First-principles data

Crystal & System & Theory & Remark & ²⁷Al Fermi contact coupling A_iso [MHz] & ²⁷Al dipolar hyperfine coupling b (A∥ = a_iso + 2b) [MHz] \\
\hline
w-AlN & titanium incorporated on the aluminum sublattice adjacent to lithium incorporated on the aluminum sublattice, charge 0, spin 1/2, about Cs symmetry, nucleus: Al with 4 N at 1.87 to 1.90 Å, 1.89 Å from the atom with the most spin & r2SCAN on HSE06 geometries & the isotropic part lacks core polarization & -26.1 & 0.89 \\